DFT results

[DFT-PBEsol] La₂Cu₄GeSb₃ (P4̄m2): theoretical E_gap = 0.00 eV
[WC] CoIn₂ (Fddd): theoretical E_gap = 0.00 eV
[DFT-HSE06] MnRuNiGa (F-43m), (110) surface, 4.1 Å film: theoretical E_gap = 0.00 eV
[HSEsol] Co₃Pt (I4/mmm), (100) surface plane, film 9.0 angstroms in thickness: theoretical E_gap = 0.00 eV